Simulation summary

Within TPSS, tetragonal TiPd2 (space group No. 139) (uniaxial strain ∥ [001]: -3%) is found to have a theoretical bandgap of 0.0 eV.